crystal  space group  system  theory  remark  surface energy per unit area [J/m^2]  lab value
(110) CsKF2 surface  P4/mmm, No. 123  film thickness 5.8 Å  RPBE  doubtful: it includes the strain energy of another functional's geometry  0.04  -
Al2MnCu  P4/mmm  (110) surface, 4.0 Å film  GGA-PBEsol  -  1.69  -
(110) chalcopyrite zinc silicon diarsenide surface  -  film thickness 4.0 Å  GGA-PBEsol  -  0.64  -
(100) MoPt2-type VNi2 surface  -  film thickness 3.8 Å  GGA-PBE  -  2.57  -
(110) PdAu surface  Pm-3m, No. 221  film thickness 11.4 Å  MACE-MPA-0 (machine-learned potential)  -  1.10  -
(11-20) HgZnSe2 surface  P3m1, No. 156  film thickness 6.2 Å  PET-OMAD-S (machine-learned potential)  -  0.23  -
(010) PtPdTe4 surface  P2_1/c, No. 14  film thickness 9.9 Å  PET-OMAD-S (machine-learned potential)  -  0.34  -
(001) CdAl5 surface  P2/m, No. 10  film thickness 21.6 Å  WC  doubtful: it includes the strain energy of another functional's geometry  0.93  -
(001) B20 nickel monosilicide surface  -  film thickness 4.5 Å  PET-MAD-S 1.6 (machine-learned potential)  -  1.11  -
Fe3Si  Fm-3m  (110) surface, 7.9 Å film  GGA-PBE  -  2.21  -
(110) CrFe2Al surface  Fm-3m, No. 225  film thickness 5.9 Å  MACE-MPA-0 (machine-learned potential)  -  2.11  -
(001) B1 aluminium nitride surface  -  film thickness 18.2 Å  GGA-PBEsol  -  1.58  -
(110) InAlN2 surface  I-42d, No. 122  film thickness 5.0 Å  rev-vdW-DF2  doubtful: it includes the strain energy of another functional's geometry  2.03  -
Ni2AsSb  P-6m2  (11-20) surface, 9.4 Å film  GGA-PBE  doubtful: it includes the strain energy of another functional's geometry  0.88  -
(110) zinc-blende gallium monophosphide surface  -  film thickness 11.7 Å  GGA-PBEsol  doubtful: it includes the strain energy of another functional's geometry  0.87  surface energy 1.9 J/m² (zinc-blende, (110) face)
(001) Ni2GeSi surface  P2_1/m, No. 11  film thickness 11.3 Å  GGA-PBE  doubtful: it includes the strain energy of another functional's geometry  1.44  -
Pb4S2SeTe  C2/m  (100) surface, 7.0 Å film  GGA-PBE  doubtful: it includes the strain energy of another functional's geometry  0.51  -
(010) LiAg3Br4 surface  C2/m, No. 12  film thickness 4.1 Å  GGA-PBE  -  0.10  -
(001) LiAlSi surface  P4/nmm, No. 129  film thickness 19.9 Å  RPBE+D3  -  0.58  -
xenotime YPO4  I41/amd  (110) surface, 9.7 Å film  r²SCAN+rVV10  -  1.24  -
(100) FeTeSe surface  Pmn2_1, No. 31  film thickness 3.8 Å  PET-OMAD-S (machine-learned potential)  -  0.89  -
(010) cobalt monoboride surface  Pnma, No. 62  film thickness 6.1 Å  GGA-PBEsol  -  3.48  -
alpha-cristobalite GeO2  P41212  (001) surface, 14.4 Å film  GGA-PBE  doubtful: it includes the strain energy of another functional's geometry  1.37  -
Be3CdS3Se  R3m  (11-20) surface, 7.2 Å film  GGA-PBEsol  -  0.27  -
(100) Fe3Co surface  Pmma, No. 51  film thickness 5.9 Å  MEAM (force field)  -  2.39  -
(11-20) lanthanum yttriate surface  P3m1, No. 156  film thickness 7.6 Å  GGA-PBE  -  0.99  -
HfZrSi2  Pmc21  (010) surface, 15.7 Å film  r²SCAN  doubtful: it includes the strain energy of another functional's geometry  2.40  -
(010) costibite cobalt sulfoantimonide surface  Pmn2_1, No. 31  film thickness 9.7 Å  GGA-PBEsol  -  1.50  -
(010) Cu2NiSn surface  P2_1/m, No. 11  film thickness 4.3 Å  SevenNet-0 (machine-learned potential)  -  0.93  -
(0001) magnesium metasilicate ilmenite surface  -  film thickness 9.2 Å  GGA-PBE  -  0.96  -
HfZr2N3  P-3m1  (10-10) surface, 5.5 Å film  GGA-PBEsol  -  2.86  -
(10-10) ZrTiN2 surface  R-3m, No. 166  film thickness 4.5 Å  GGA-PBEsol  doubtful: it includes the strain energy of another functional's geometry  3.05  -